formula & space group & method & result \\
\hline
Cs4RbCl5 & Cmcm & GGA-PBE & magnetic moment 0.00 μB/atom \\
Rb2MgHfO4 & P2/m & HSE06 hybrid DFT & calculated band gap 4.76 eV \\
beta-HfNI & - & HSE06 hybrid DFT & calculated least direct gap 2.98 eV \\
CeYSc2O6 & Pmn21 & r2SCAN+U & density 5.42 g/cm³; energy above competing phases 13 meV/atom \\